Simulation summary

| Formula | System | Functional | Remark | Result |
|---|---|---|---|---|
| free-standing (010) slab of monoclinic (P21/c) ZrO2 with 6 cation layers | with 2 NH3 taken up on each face per 27 Å² cell | r2SCAN+rVV10 | not checked against measurements | mean bond length in cation plane 1 from each surface, averaged over both sides 2.157 Å; mean bond length in cation plane 2 from each surface, averaged over both sides 2.145 Å; mean bond length in cation plane 3 from each surface, averaged over both sides 2.145 Å |
| a free-standing (110) film of 6 cation layers cut from tetragonal (P42/nmc) HfO2 | indexed on a 3.6 × 3.6 × 5.2 Å cell, at +1.5% biaxial strain, bare, held to its symmetry | r2SCAN+rVV10 | not checked against measurements; keeps its phase only while its symmetry is held | mean bond length in cation plane 1 from each surface, averaged over both sides 2.084 Å; mean bond length in cation plane 2 from each surface, averaged over both sides 2.143 Å; mean bond length in cation plane 3 from each surface, averaged over both sides 2.139 Å |
| a free-standing (-111) film of 8 cation layers cut from monoclinic (P21/c) Hf0.5Zr0.5O2 | Hf and Zr in alternate planes, with 4 × (O replaced by 2 F) on each face per 44 Å² cell | r2SCAN+rVV10 | not checked against measurements | average bond length in cation layer 1 from the surface with the higher vacuum level 2.105 Å; average bond length in cation layer 2 from the surface with the higher vacuum level 2.127 Å; average bond length in cation layer 3 from the surface with the higher vacuum level 2.133 Å; average bond length in cation layer 4 from the surface with the higher vacuum level 2.134 Å; average bond length in cation layer 5 from the surface with the higher vacuum level 2.134 Å; average bond length in cation layer 6 from the surface with the higher vacuum level 2.133 Å |